Calculated properties

Task: estimate the PBE0-D3(BJ)/SMD//B3LYP-D4 with no outer waters result for the aqueous conversion of [MoO2Cl2(OH)]²⁻ (trigonal bipyramidal, doublet) to [MoOCl2(OH)3]²⁻ (octahedral, doublet) (liquid water as the balancing species) (remark: not checked against measurements).
Answer: standard free energy change ΔG° at 25 °C 14.8 kJ/mol

Task: estimate the PBE0-D3(BJ)//ωB97X-D3(BJ) result for PdO⁻ formation by electron attachment to gas-phase PdOF with loss of a neutral fluorine atom (remark: not checked against measurements).
Answer: thermochemical threshold E_th(0 K) 2.22 eV

Q: What does r²SCAN+rVV10 on rescaled rev-vdW-DF2 geometries give for Ni placed in a single Ti vacancy 1.3 Å below the γ-TiAl(110) surface with Al termination (indexing convention: 4 atoms per unit cell) (remark: the same calculation in rev-vdW-DF2 missed its lab check on pure metals; the slab may have a lower magnetic state)?
A: The formation energy of substitutional Ni with respect to elemental solid Ti and ferromagnetic bulk Ni is 0.34 eV and the segregation energy relative to the equivalent site 4.2 Å below the surface (negative if this site is favored) is -0.07 eV.

Task: estimate the DFT-r2SCAN result for H_i in a-In-Ga-O (In:Ga = 1:5) (sample #6, 180 atoms) (remark: a learned potential made the glass; not checked against measurements).
Answer: mean O-site energy relative to the most stable form identified, over all O sites, +1 charge state 1.13 eV and standard deviation of the O-site energies, all sites, +1 charge state 0.43 eV

Task: estimate the harmonic transition-state theory on RPBE//rev-vdW-DF2 result for the reaction SiI3CH3* → SiI2CH3* + I* on Si-terminated tetragonal MoSi2(112).
Answer: log10 of the reverse rate coefficient in s⁻¹ per surface site at 300 °C, for unit coverages of the reacting species -2.9 and reactive sticking coefficient at 300 °C (log10) -10.1

Task: estimate the CCSD(T)//ωB97X-D3(BJ) result for the gas-phase dissociative electron attachment e⁻ + Si(SiMe3)F2 → SiF2⁻ + SiMe3 (remark: not checked against measurements).
Answer: thermochemical threshold E_th(0 K) 1.10 eV

Q: What does harmonic transition-state theory on r²SCAN+rVV10//rev-vdW-DF2 give for the reaction MoO(NH3)Cl4* → MoO(HCl)(NH2)Cl3* on Mo/N-terminated β-Mo2N(001) (remark: the same calculation in rev-vdW-DF2 missed its lab check on barriers)?
A: The log10 of the rate constant of the forward reaction in s⁻¹ at 200 °C is -4.8, the log10 of the rate constant of the forward reaction in s⁻¹ at 300 °C is -2.0 and the log10 of the rate constant of the forward reaction in s⁻¹ at 400 °C is 0.0.

Task: estimate the PBE0-D3(BJ)//ωB97X-D3(BJ) result for dissociative electron capture by gaseous C2HCl3 to give CCl2CCl + H⁻ (parent molecule: trichloroethylene) (remark: not checked against measurements).
Answer: thermochemical threshold E_th(0 K) 3.95 eV

Q: What does DFT (LDA) give for wurtzite AlN with Lu on 16.7% of the cation sites ((0001) film at +2% biaxial strain, one quasi-random Al40Lu8N48 cell, uniform polarization reversal through the layered hexagonal structure) (remark: the same calculation in r2SCAN+rVV10 missed its lab check; real films switch at far lower fields)?
A: The intrinsic coercive field from the maximum slope of the switching path, forward is 22.0 MV/cm and the homogeneous-switching coercive field from the path's steepest slope, backward is 22.0 MV/cm.

Task: estimate the ωB97M-V//PBE0-D3(BJ) result for the gas-phase reaction InF3(NHMe2) → InF3 + HNMe2 (remark: this method missed its lab check).
Answer: enthalpy of bond dissociation at 298 K 158.8 kJ/mol, reaction Gibbs energy, Δ_rG, at T = 298 K and p = 1 bar 114 kJ/mol, reaction Gibbs energy, Δ_rG, at T = 500 K and p = 1 bar 81 kJ/mol and reaction Gibbs energy, Δ_rG, at T = 700 K and p = 1 bar 49 kJ/mol

Task: estimate the transition-state theory on r²SCAN+rVV10 result for the reaction [C2H5O]* + Ru(EtCp)2 → EtCp* + [C2H5O]Ru(EtCp) (Ru(EtCp)2 = bis(ethylcyclopentadienyl)ruthenium) at a full inhibitor layer of ethanol (bound by EtOH → C2H5O* + ½ H2; 4.7 per nm²), less one molecule per cell, on pristine Cu(111) (surface cell area 1.48 nm², p = 10 Pa) (remark: not checked against measurements; a lower path may exist; an inhibitor lifts off the surface, over an unknown barrier; from a constrained structure, not a true saddle; with estimated vibrations).
Answer: base-10 logarithm of the Arrhenius A factor for reaction from the adsorbed precursor state in s⁻¹ at 250 °C 13.9 and decadic logarithm of the rate coefficient in s⁻¹ for reaction out of the adsorbed state at 250 °C -9.9

Task: estimate the PBE0-D3(BJ) result for the gas-phase reaction BMe3(SMe2) → BMe3 + Me2S (remark: this method missed its lab check).
Answer: enthalpy of bond dissociation at 298 K 40.1 kJ/mol and entropy of reaction at 298 K and 1 bar 180 J/(mol K)

Q: What does DFT-PBEsol give for tetragonal (P42/nmc) Hf0.5Zr0.5O2:Gd with Gd at a cation-site fraction of 12.5% and compensating V_O at an O-site fraction of 3.12% (coherent with the (001) plane of the polar phase at +2% biaxial strain, in its own most stable orientation, one SQS supercell (Hf14Zr14Gd4O62)) (remark: not checked against measurements; the tetragonal cell is distorted, and is tetragonal only on average)?
A: The ε_∞ (mean) is 5.15.

Task: estimate the optB88-vdW on rev-vdW-DF2 geometries result for an ordered monolayer of the alkyne C6H10 (R-C≡CH → RCC* + ½ H2, R = butyl) on clean ruthenium (0001) surface (1-molecule cell, 3.97 molecules/nm²) (remark: not checked against measurements).
Answer: reaction energy per molecule relative to the uncoated surface and gas-phase molecules (negative = favorable) -2.72 eV

Task: estimate the DFT-r2SCAN result for a single F-for-O substitution in a low-density model of amorphous InGaZnO4 at 4.75 g/cm³ (O site, first coordination shell in the undefected structure: 2 Ga (1.86, 1.89 Å) + 1 In (2.23 Å)) (remark: a learned potential made the glass; not checked against measurements; one site in one model).
Answer: reaction energy for filling the oxygen vacancy with ½F2 (charge state 0 → +1, Fermi level at the CBM, negative if favorable) -4.82 eV and reaction energy for filling the oxygen vacancy with ½F2 (charge state +2 → +1, Fermi level at the CBM, negative if favorable) -4.95 eV

Q: What does RPA+rSE@PBEsol//r²SCAN+rVV10 give for adsorbed CH4 on the Si0.5Ge0.5(100)-2×1 surface with singly H-terminated dimers (one H per dimer atom) (coverage 0.82 × 10¹⁴ cm⁻², molecular state) (remark: not checked against measurements; one random arrangement of the alloy)?
A: The adsorption energy, defined as E(adsorbate/surface) − E(surface) − E(free adsorbate) is -0.14 eV.